Computed values

## layered LiVO2
r2SCAN+U results
ΔEf: -2.48 eV atom⁻¹

## Li2InAlS4 (Pc, #7)
r2SCAN+rVV10 results
magnetic moment: 0.00 μB per atom

## LiB(OH)4 (P2_1, #4)
evGW0 from r2SCAN results
lowest direct quasiparticle bandgap at the evGW₀ level: 10.04 eV

## SrMnNiAs2 (P4/nmm, #129)
r2SCAN results
crystallographic density Dx: 5.80 g/cm^3
signed distance to the hull of all other phases (positive above): 12 meV per atom
cohesive energy per atom: 3.90 eV atom⁻¹
density of states at the Fermi level: 0.39 per eV per atom

## L12 Cu3Al (Pm-3m, #221)
r2SCAN results
compression modulus: 152 GPa

## Sc2HfPt5 (P4/mmm, #123)
PBE results
crystallographic density Dx: 15.14 g/cm^3
signed distance to the hull of all other phases (positive above): 105 meV per atom
cohesive energy per atom: 6.33 eV atom⁻¹
density of states at the Fermi level: 0.48 per eV per atom

## KTaF6 (Fm-3m, #225)
PBE results
magnetic moment: 0.00 μB per atom

## BeB2O4 (Iba2)
r2SCAN+rVV10 results
crystallographic density Dx: 2.48 g/cm^3
cohesive energy per atom: 6.67 eV atom⁻¹

## calcite-type TiBO3
PBE results
maximum on-site magnetic moment: 0.74 μB
Js: 0.24 T
absolute spin polarisation at the Fermi level: 100 %
energy of the lowest non-ferromagnetic order relative to the ferromagnetic state: 23 meV per magnetic atom

## CuNi(TeO3)2 (P21/c), element: Cu
PBEsol+U+V results
average linear-response Hubbard U: 9.45 eV
linear-response inter-site V averaged over the ligands: 0.86 eV
d-state share of the valence band edge calculated with PBEsol+U+V: 3 %

## NbWB (Cmcm)
PBE results
V/N: 13.0 Å³ per atom

## HfNbF3 (Pmmm, #47)
r2SCAN results
maximum on-site magnetic moment: 1.23 μB
Js: 0.00 T
absolute spin polarisation at the Fermi level: 0.0 %
energy of the lowest non-ferromagnetic order relative to the ferromagnetic state: -107 meV per magnetic atom